Computed values

crystal; functional; remark; result
Sn adatom on free-standing monolayer GaS; HSE06 hybrid DFT; such sites, shapes and spins missed their lab check; "height of the Sn atom above the outermost atomic plane (q = +1) 2.10 Å; Sn Bader charge, charge state +1 0.72 e; total spin magnetisation (q = 0) 2 μ_B; nearest-neighbor Sn–S distance in charge state 0 2.69 Å; height of the Sn atom above the outermost atomic plane (q = 0) 2.64 Å; Sn Bader charge, charge state 0 0.12 e"
Sn adatom on free-standing monolayer 2H-MoTe₂; HSE06 hybrid DFT; such sites, shapes and spins missed their lab check; "height of the Sn atom above the outermost atomic plane (q = +1) 2.36 Å; Sn Bader charge, charge state +1 0.55 e; total spin magnetisation (q = 0) 2 μ_B; nearest-neighbor Sn–Te distance in charge state 0 2.84 Å; height of the Sn atom above the outermost atomic plane (q = 0) 2.77 Å; Sn Bader charge, charge state 0 0.15 e"